| compound | system | method | remark | result |
|---|---|---|---|---|
| bare α-Al2O3(0001) | surface Al atom (bonded to 3 O, and to N of the adsorbate; 0.6 Å above the adsorbate-free surface's top heavy atom; one of 2 alike) beside reacted SiMe2(NMe2)2 (split into C4H12NSi (on Al and O) and C2H6N (on Al)), coverage 0.73 per nm² | r2SCAN on r2SCAN+rVV10 geometries | other products may be lower | ground-state Bader charge of Al 2.46 e; Al Bader charge (core-hole state, incl. hole charge) 2.91 e; range of initial-state Al 2p3/2 core-level shifts among like atoms (max − min) 0.19 eV |
| pristine RuAl (110) facet | surface Al atom (bonded to 6 Ru and 4 Al, and to Cl of the adsorbate; level with the adsorbate-free surface's top heavy atom) beside reacted AlMeCl2 (split into CH3AlCl (on Ru) and Cl (on Al and Ru)), θ = 1.00 nm⁻² | r2SCAN on r2SCAN+rVV10 geometries | other products may be lower | ground-state Bader charge of Al 1.93 e; Al Bader charge (core-hole state, incl. hole charge) 0.51 e |
| pristine AlN (10-10) facet | surface Al atom (bonded to 3 N, and to F of the adsorbate; 0.1 Å above the adsorbate-free surface's top heavy atom) beside reacted CF2 (split into CF (on Al and N) and F (on Al)), θ = 1.08 nm⁻² | r2SCAN on r2SCAN+rVV10 geometries | other products may be lower | ground-state Bader charge of Al 2.44 e; Al Bader charge (core-hole state, incl. hole charge) 2.77 e |
| bare NiAl(110) | surface Al atom (bonded to 6 Ni and 4 Al, and to W of the adsorbate; 0.1 Å above the adsorbate-free surface's top heavy atom) beside reacted W(CO)6 (split into C5O5W (on Al and Ni) and CO (on Ni)), coverage 1.08 per nm² | r2SCAN on r2SCAN+rVV10 geometries | other products may be lower | ground-state Bader charge of Al 1.55 e; Al Bader charge (core-hole state, incl. hole charge) -0.07 e |